Simulation summary

InGaAlTe3 (space group Cm) by HSE06+D3 → excess enthalpy over a mechanical mixture of C2/m Ga<sub>2</sub>AlTe<sub>3</sub> and C2/m In<sub>2</sub>AlTe<sub>3</sub> 7.861 meV per atom